Calculated properties

We ran r2SCAN+rVV10 on the reaction NH3(g) → NH2* + H* (dissociative adsorption; NH2 goes to the Ga atom and H to the N atom) at two bonded surface atoms (bare Ga and bare N) on clean GaN(10-10) surface with one substitutional magnesium atom at the nearest like top-layer site not directly bonded to the reacting site (1.32 nm² cell) and found that its length of the new N-Ga bond in the product is 1.96 Å and its length of the new H-N bond in the product is 1.02 Å.